{"compound": "ZrV₂Mo", "space_group": "Immm, No. 71", "method": "r2SCAN meta-GGA", "per-atom electron population of the occupied Zr(4d) states": 3.2, "occupied Zr 4d band centre relative to EF [eV]": -1.85, "per-atom electron population of the occupied V(3d) states": 3.8, "occupied V 3d band centre relative to EF [eV]": -1.33, "per-atom electron population of the occupied Mo(4d) states": 5.5, "occupied Mo 4d band centre relative to EF [eV]": -1.88}